Task: estimate the B3LYP-D4/C-PCM with 12 explicit outer waters result for aqueous-phase [Cr(C₂O₄)(OH)(H₂O)₃] (octahedral, quartet, ligand bound by 2 carboxyl O; ligand, in any protonation state: oxalate).
Answer: mean bond length from Cr to the ligand's carboxyl O 1.989 Å, mean bond length from Cr to hydroxide 1.922 Å, mean bond length from Cr to water 2.023 Å, number of hydrogen bonds donated to the outer waters 7 and number of hydrogen bonds accepted from the outer waters 6